Computed values

r2SCAN+rVV10 gives the band of the umbrella of CH3 bonded to Al (2 modes per cell) at the reacting site after the step O-SiMe3* + AlMe3 → O-AlMe2* + SiMe4 (earlier: SiMe3(NMe2) binds at O-H and loses NMe2 as HNMe2) on α-cristobalite SiO2(101) with a single-silanol density of 4.9 nm⁻² (1.6 nm² surface cell) (remark: such values missed their lab check in r2SCAN+rVV10; the product may have lower forms) a harmonic vibrational frequency (intensity-weighted average) of 1210 cm-1 and a harmonic wavenumber with deuterium substituted for hydrogen of 953 cm-1.

DFT (PBEsol) predicts that the band of the bend of CH bonded to two C and Ru (mixed with the C-C stretch of CH bonded to two C and Ru; the highest in wavenumber of 6 such; 2 modes per cell) at the reacting site before the step C5H5* + H* → CpH (earlier: CpH dissociates at a bond to H) on bare Ru(0001) surface (1.0 nm² surface cell) (remark: such values missed their lab check in r2SCAN+rVV10) has a harmonic vibrational frequency (intensity-weighted average) of 1321 cm-1.

DFT (PBEsol) gives the band of the O-H stretch of hydrogen-bonded OH bonded to two Hf (2 modes per cell) at the reacting site before the step O-H* + MoOCl4 → O-MoOCl3* + HCl on hydroxylated (-111) surface of monoclinic HfO2 with 2.3 terminal OH/nm² and 2.3 bridging OH/nm² (1.3 nm² surface cell) (remark: such values missed their lab check in r2SCAN+rVV10; other bonds also changed, which the equation doesn't show) a harmonic vibrational frequency (intensity-weighted average) of 2684 cm-1.

HSE06 at r2SCAN's lattice predicts that a pair made of a vacant O site and H in an interstitial position in bixbyite scandium(III) oxide (charge -1, C1 symmetry, local vibrational mode: the 3rd highest of 3) has a harmonic vibrational frequency (80-site supercell, single k-point) of 748 cm-1.

RPBE at r2SCAN's lattice gives O on As's site next to a vacancy of Al in zinc-blende AlAs (F-43m) (charge -2, C3v symmetry, local vibrational mode: the 2nd highest of 4) (remark: may lie within the host's longitudinal optical band) a harmonic vibrational frequency (64-site supercell, single k-point) of 402 cm-1.

PBEsol at r2SCAN's lattice gives a Li substitutional on In in zinc-blende indium(III) phosphide (F-43m) (charge -2, Td symmetry, local vibrational mode: the 3rd highest of 3, 3-fold degenerate, in a phonon gap) (remark: its lab check passed, but had no case like this) a harmonic vibrational frequency (64-site supercell, single k-point) of 222 cm-1.

DFT (PBEsol) predicts that the band of the N-C stretch of CH3 bonded to N (one mode per cell) at the reacting site after the step NMe2* → NMe* + CH3* (earlier: NMe2 is adsorbed alone) on bare Mo(110) surface (1.1 nm² surface cell) (remark: such values missed their lab check in r2SCAN+rVV10; the product may have lower forms) has a harmonic vibrational frequency of 1082 cm-1.

PBEsol at r2SCAN's lattice predicts that interstitial F next to interstitial O in zinc-blende SiGe (F-43m) (an ordered alloy, charge +1, Cs symmetry, local vibrational mode: the 3rd highest of 5, mainly a stretch of Ge-O) has a harmonic vibrational frequency (64-site supercell, single k-point) of 550 cm-1.

DFT (PBEsol) gives the band of the Al-O stretch of OH bonded to two Al (the higher in wavenumber of 2 such; 3 modes per cell) at the reacting site after the step O-H* + Hf(MeCp)2Me(OMe) → O-Hf(MeCp)2(OMe)* + CH4 on hydroxylated α-Al2O3(0001) surface with 15.3 bridging OH groups per nm² (1.4 nm² surface cell) (remark: such values missed their lab check in r2SCAN+rVV10; the product may have lower forms) a harmonic vibrational frequency (intensity-weighted average) of 696 cm-1.

rev-vdW-DF2 predicts that the band of the bend of OH bonded to two Zn (the lower in wavenumber of 2 such; one mode per cell) at the reacting site after the step O-AlCl2* + H2O → O-AlCl(OH)* + HCl (earlier: AlCl3 monomer binds at O-H and loses Cl as HCl) on amorphous InGaZnO4 with 6.9 OH/nm² (1.2 nm² surface cell) (remark: such values missed their lab check in r2SCAN+rVV10; one small patch, and a learned potential made the glass; the product may have lower forms) has a harmonic vibrational frequency of 627 cm-1.

r2SCAN+rVV10 predicts that the band of the symmetric Si-N stretch of NH bonded to two Si (mixed with the symmetric Si-C stretch of CH3 bonded to Si; rock of CH3 bonded to Si; one mode per cell) at the reacting site after the step N-H* + SiMe2(NMe2)2 → N-SiMe2(NMe2)* + HNMe2 on β-Si3N4(0001) with 6.0 NH2 and 6.0 NH per nm² (1.5 nm² cell) (remark: such values missed their lab check in r2SCAN+rVV10; the product may have lower forms; less sure, as it couples to atoms that were held) has a harmonic vibrational frequency of 703 cm-1.

DFT (PBEsol) gives the band of the Si-H stretch of SiH bonded to three Si (4 modes per cell) at the reacting site after the step SnCl4(g) → SnCl3* + Cl* (at two bonded surface atoms (bare Si and bare Si)) on otherwise H-covered Si(110) (1.3 nm² cell) (remark: the product may have lower forms) a harmonic vibrational frequency (intensity-weighted average) of 2107 cm-1.